First-principles data

Within PBEsol+D3(BJ), an isolated sheet of InGeS3 in P-31m, no. 162 (2 layers) is found to have an electron affinity of 4.7 eV.
Within DFT (r2SCAN), the SrAg2Te2 (10-11) surface in P-3m1, no. 164 (7.1 Å film) is found to have an electron affinity of 3.1 eV.
The (010) surface of Cu2ZnSiSSe3 in Cm (7.7 Å film) was studied in r²SCAN+rVV10, where its electron affinity equals 3.9 eV.
Within DFT (PBEsol), a (111)-oriented film of Cs2ThI6 (about 14 Å thick (on the ordered crystal's own axes)) is found to have an electron affinity of 2.8 eV.
the Sn3Se4 (110) surface in C2/m, no. 12 (7.6 Å film) was studied in optB86b-vdW, where its electron affinity equals 4.7 eV.
Within hybrid DFT (HSE06), the CsNiI3 (10-10) surface in P63/mmc, no. 194 (20.5 Å film) (remark: not the ground state) is found to have an electron affinity of 3.0 eV.
Within HSE12, the (10-10) surface of CsKNa2Te2 in P-3m1 (9.3 Å film) is found to have an electron affinity of 2.2 eV.
Within optB88-vdW, the SrCuBiSe3 (010) surface in P21/m, no. 11 (6.1 Å film) is found to have an electron affinity of 3.9 eV.
The (100) surface of AgZn2BO4 in I-42m (4.7 Å film) was studied in DFT (r2SCAN), where its electron affinity equals 5.0 eV.
Within DFT (r2SCAN), the Ca2CdO3 (001) surface in Immm, no. 71 (5.0 Å film) is found to have an electron affinity of 1.9 eV.
The (11-20) surface of Ba2AuP in R3m (9.1 Å film) was studied in hybrid DFT (HSE06), where its electron affinity equals 1.9 eV.
Within hybrid DFT (HSE06), the (0001) surface of NiGeO3 in R-3 (9.1 Å film) is found to have an electron affinity of 2.2 eV.
Within hybrid DFT (HSE06), the Si4CGe3 (11-20) surface in P3m1, no. 156 (3.7 Å film) is found to have an electron affinity of 4.2 eV.
The (110) surface of NaAgC2 in P4/mmm (7.9 Å film) was studied in hybrid DFT (HSE06), where its electron affinity equals 3.2 eV.
Within DFT (PBEsol), the La2NiTiO6 (11-20) surface in R-3, no. 148 (11.1 Å film) (remark: not the ground state) is found to have an electron affinity of 4.2 eV.
the NaAgF2 (100) surface in R-3m, no. 166 (13.6 Å film) was studied in hybrid DFT (HSE06), where its electron affinity equals 3.3 eV.